Formula & Symmetry & Functional & Result \\
\hline
Al$_{2}$FeIr$_{2}$MnTi$_{2}$ & #115 & DFT (r2SCAN) & mean Bader charge on titanium atoms 1.43 e; mean Bader charge on manganese atoms 0.09 e; mean Bader charge on iron atoms -0.54 e; mean Bader charge on iridium atoms -3.02 e; mean Bader charge on aluminum atoms 1.81 e \\
barium bismuth iridium oxide Ba$_{2}$BiIrO$_{6}$ & #2 & DFT (r2SCAN) & mean Bader charge on barium atoms 1.59 e; mean Bader charge on bismuth atoms 2.00 e; mean Bader charge on iridium atoms 2.01 e; mean Bader charge on oxygen atoms -1.20 e \\